Simulation summary

Within r²SCAN, the Cu-In-Sn compound CuInSn (space group P6₃mc, #186) (on the lattice of AuInSn) is found to have a mean distance to the nearest neighbour of 2.726 Å and a mean distance from the Cu site to its 7 nearest neighbours of 2.802 Å.